First-principles data

1. CaSO₃ in P2₁/m, #11: r²SCAN electron effective mass 1.10 m_e
2. BaSrAs2 in P-62m: r²SCAN+rVV10 electron mass (in the ab plane) 1.2 m_e, electron mass (along c) 0.13 m_e
3. SrCuScTe2Se in Cmcm: r²SCAN+rVV10 shifted to the HSE06 gap refractive index at long wavelengths 2.96, electronic permittivity 8.74, refractive index at 589 nm 3.43, birefringence at long wavelengths 0.120, birefringence at 589 nm 0.095, onset of direct absorption at 1 per μm 1.54 eV
4. TlYSn₂Br₈ in P2/m, #10: r²SCAN+rVV10 calculated least direct gap with spin-orbit coupling 2.66 eV
5. V2Rh3 in Immm: r²SCAN electrons per atom (filled shells, V 3d) 3.8, band centre from the Fermi level (filled shells, V 3d) -2.16 eV, electrons per atom (filled shells, Rh 4d) 8.2, band centre from the Fermi level (filled shells, Rh 4d) -3.17 eV
6. BaSrAg4 in Immm: r²SCAN permittivity at 633 nm (ε1) -8.1, permittivity at 633 nm (ε2) 13
7. gamma-Si3N4 in Fd-3m: HSE06 calculated band gap 4.8 eV [measured: band gap 5.05 eV (γ, spinel)]
8. C17H14ClFN2O in P-1: r²SCAN+rVV10 electron effective mass 39.00 m_e
9. Y₂ScPt₂In₃ in Amm2, #38: r²SCAN shear modulus 40.1 GPa, Young's modulus 105 GPa, Poisson ratio 0.31, density 8.91 g/cm³, hydrostatic bulk modulus 90.9 GPa, universal anisotropy index 0.37
10. Sr₄Au₃Sn in Pmm2, #25: r²SCAN reflectance (450 nm) 38 %, reflectance (550 nm) 44 %, reflectance (633 nm) 49 %, reflectance (650 nm) 50 %
11. W₂MoS₆ in P3m1, #156: r²SCAN+rVV10 shifted to the HSE06 gap refractive index at long wavelengths 3.30, electronic permittivity 10.9, refractive index at 589 nm 4.00, birefringence at long wavelengths 0.752, birefringence at 589 nm 1.475, onset of direct absorption at 1 per μm 2.13 eV
12. YRuRhGe₂ in I4̄m2, #119: r²SCAN reflectance (450 nm) 41 %, reflectance (550 nm) 46 %, reflectance (633 nm) 50 %, reflectance (650 nm) 49 %
13. SrCa₆Sn₃N₂ in Cmmm, #65: r²SCAN nearest neighbours (Ca–N) 2.25 Å, nearest neighbours (Sr–N) 2.66 Å, nearest neighbours (Sn–Sn) 3.13 Å, nearest neighbours (Ca–Sn) 3.34 Å
14. PuCoSb in F-43m: r²SCAN shifted to the HSE06 gap direct absorption at 589 nm 56 per μm, efficiency of an ideal solar cell 0.5 μm thick by direct absorption 14.7 %
15. Mg2Zr4Ti in Cmmm: r²SCAN volume 23 Å³/atom
16. CuMg₁₄AlO₁₆ in Pmmm, #47: r²SCAN distance to the next valence band 1.08 eV
17. La₂Pt₁₅Au₂ in R3̄m, #166: r²SCAN interband ε2 (3 eV) 16, interband ε2 (5 eV) 6.7
18. K3AgPb2O6 in C2/m: r²SCAN formation energy -1.2 eV/atom
19. Cd₂ZrF₈·6H₂O in C2/c, #15: r²SCAN+rVV10 field gradient Vzz (Cd) -8.21 ×10²¹ V/m², field gradient's asymmetry (Cd) 0.63, field gradient Vzz (Zr) 6.16 ×10²¹ V/m², field gradient's asymmetry (Zr) 0.00, quadrupole coupling size (Zr) 26.2 MHz, highest NQR line (Zr) 7.86 MHz
20. Cs₆SF₄ in Cmcm, #63: r²SCAN+rVV10 shifted to the HSE06 gap refractive index at long wavelengths 1.71, electronic permittivity 2.92, refractive index at 589 nm 1.75, birefringence at long wavelengths 0.028, birefringence at 589 nm 0.041, Abbe number 21
21. CeFe4Al8 in I4/mmm: r²SCAN calculated band gap 0.0 eV
22. Ta3Nb4W4 in C2/m: r²SCAN interband ε2 (0.5 eV) 82, interband ε2 (0.75 eV) 33, interband ε2 (1 eV) 21, interband ε2 (1.25 eV) 18, interband ε2 (1.5 eV) 19, interband ε2 (2 eV) 21
23. Ti₅VAu₂ in P4̄m2, #115: r²SCAN states at the Fermi level 0.65 per eV per atom
24. CaRu₂PN in Cmcm, #63: r²SCAN nearest neighbours (Ru–N) 1.87 Å, nearest neighbours (Ru–P) 2.41 Å, nearest neighbours (Ca–N) 2.57 Å